We ran r²SCAN on PtCu5Zn6 (Immm) and found that its spectral reflectance R(λ) at 450 nm is 44 %, its spectral reflectance R(λ) at 550 nm is 76 %, its spectral reflectance R(λ) at 633 nm is 90 % and its spectral reflectance R(λ) at 650 nm is 90 %.
We ran r²SCAN on Mn4Fe2Ga3 (P-3m1) and found that its spectral reflectance R(λ) at 450 nm is 46 %, its spectral reflectance R(λ) at 550 nm is 49 %, its spectral reflectance R(λ) at 633 nm is 52 % and its spectral reflectance R(λ) at 650 nm is 53 %.
We ran r²SCAN on Sc7Pd2TeSe (Imm2) and found that its spectral reflectance R(λ) at 450 nm is 35 %, its spectral reflectance R(λ) at 550 nm is 40 %, its spectral reflectance R(λ) at 633 nm is 47 % and its spectral reflectance R(λ) at 650 nm is 49 %.
We ran r²SCAN on Ta5B2As (I4/mcm) and found that its spectral reflectance R(λ) at 450 nm is 48 %, its spectral reflectance R(λ) at 550 nm is 51 %, its spectral reflectance R(λ) at 633 nm is 53 % and its spectral reflectance R(λ) at 650 nm is 53 %.
We ran r²SCAN on SrCu2AgSb2 (P-3m1) and found that its spectral reflectance R(λ) at 450 nm is 44 %, its spectral reflectance R(λ) at 550 nm is 40 %, its spectral reflectance R(λ) at 633 nm is 33 % and its spectral reflectance R(λ) at 650 nm is 32 %.
We ran r²SCAN on CaAgSi2 (Pnma) and found that its spectral reflectance R(λ) at 450 nm is 42 %, its spectral reflectance R(λ) at 550 nm is 41 %, its spectral reflectance R(λ) at 633 nm is 41 % and its spectral reflectance R(λ) at 650 nm is 42 %.
We ran r2SCAN+rVV10 on Mg2Bi (P4/nmm) and found that its spectral reflectance R(λ) at 450 nm is 54 %, its spectral reflectance R(λ) at 550 nm is 55 %, its spectral reflectance R(λ) at 633 nm is 47 % and its spectral reflectance R(λ) at 650 nm is 46 %.
We ran r²SCAN on Ti3MoAu (Cmcm) and found that its spectral reflectance R(λ) at 450 nm is 59 %, its spectral reflectance R(λ) at 550 nm is 62 %, its spectral reflectance R(λ) at 633 nm is 62 % and its spectral reflectance R(λ) at 650 nm is 62 %.
When La2Al3 (Fdd2) is calculated with r²SCAN, the spectral reflectance R(λ) at 450 nm is 57 %, the spectral reflectance R(λ) at 550 nm is 60 %, the spectral reflectance R(λ) at 633 nm is 59 % and the spectral reflectance R(λ) at 650 nm is 59 %.
When Nb3W2Mo2 (R-3m) is calculated with r²SCAN, the spectral reflectance R(λ) at 450 nm is 58 %, the spectral reflectance R(λ) at 550 nm is 58 %, the spectral reflectance R(λ) at 633 nm is 61 % and the spectral reflectance R(λ) at 650 nm is 62 %.
When Ni4PdAlAs (P4/mmm) is calculated with r²SCAN, the spectral reflectance R(λ) at 450 nm is 58 %, the spectral reflectance R(λ) at 550 nm is 62 %, the spectral reflectance R(λ) at 633 nm is 67 % and the spectral reflectance R(λ) at 650 nm is 67 %.
We ran r²SCAN on Y5PtAu4 (P4/mmm) and found that its spectral reflectance R(λ) at 450 nm is 30 %, its spectral reflectance R(λ) at 550 nm is 36 %, its spectral reflectance R(λ) at 633 nm is 53 % and its spectral reflectance R(λ) at 650 nm is 57 %.